Simulation summary

the aqueous cleavage of the Ti-N bond of Ti(OH)3-NHTi(OH)3 (a cluster model of the oxidised surface of a nitride of Ti) by HF, 3 further explicit waters, etchant at 1 mol/L, a path on which the metal first binds the new group by ωB97M-V/SMD//B3LYP-D4 (remark: this method missed its lab check; rough, as its top isn't a saddle; the metal has fewer neighbors than in many solids, so may react far more easily than its film; the metal may hold too few waters; ωB97M-V's barriers on metals are below measured ones; forms with a further bridge, which can be much lower, were left out) -> continuum solvation contribution to ΔG‡ at 25 °C 56.2 kJ/mol, zero-point component ΔE$_{ZPE}$ of the Gibbs activation energy at 25 °C -8.6 kJ/mol, thermal enthalpy contribution to the Gibbs free energy of activation at 25 °C -0.1 kJ/mol, -TΔS term in the Gibbs free energy barrier at 25 °C -1.4 kJ/mol